First-principles data

Task: estimate the HSE06 result for a film with its surfaces parallel to the (010) planes of NbW intermetallic (approx. thickness: 11 Å, orientation: {100} (parent cubic basis)).
Answer: theoretical E_gap 0.0 eV

Q: What does BEEF-vdW give for the (101) face of Ag4Zn5Al intermetallic (P4/mmm, no. 123) (11.0 Å thick film)?
A: The work function φ is 4.4 eV.

Q: What does PBEsol give for V2CuGa (P21/m)?
A: The mean density of states in a window of roughly ±0.4 eV centred on EF is 0.685 states/eV per atom, the Voigt–Reuss–Hill shear modulus is 62.33 GPa, the Young's modulus E in the Hill approximation is 165.8 GPa, the Poisson's ratio from the Hill-averaged bulk and shear moduli is 0.330, the longitudinal sound velocity vl (polycrystalline) is 5.712 km/s and the vt (polycrystal) is 2.877 km/s.

Q: What does LDA give for a film with its surfaces parallel to the (101) planes of scandium antimonide (Sc2Sb) (~7 Å thick)?
A: The theoretical E_gap is 0.0 eV.

Task: estimate the HSE06 result for the (11-20) face of Ba4PdCuZn2 intermetallic (P-6m2, no. 187) (6.7 Å thick film).
Answer: work function φ 2.5 eV

Q: What does PBEsol+DMFT give for the (110) face of manganese iron arsenide (MnFeAs) (F-43m, no. 216) (7.7 Å thick film)?
A: The largest lasting magnetic moment of any d shell in the paramagnetic regime is 3.295 μ_B and the max. instantaneous d moment is 3.509 μ_B.

Q: What does HSE06 give for a film with its surfaces parallel to the (010) planes of rubidium silver niobium sulfide (Rb2AgNbS4) (thickness ~14 Å, O replacing the outermost S atoms)?
A: The electron affinity (EA) is 1.9 eV.

Task: estimate the HSE06 result for the (110) face of FeCo2Pt intermetallic (P4mm, no. 99) (3.7 Å thick film).
Answer: theoretical E_gap 0.0 eV